Calculated properties

| Formula | Symmetry | Functional | High-frequency dielectric constant ε∞ | Refraction index | Optical birefringence | Below-gap reflectance | Electronic dipole polarizability [Å³ per formula unit] |
|---|---|---|---|---|---|---|---|
| monoclinic Sr₂LaNbO₆ | P2₁/c | HSE06 | 4.05 | 2.01 | 0.019 | 0.113 | 18.1 |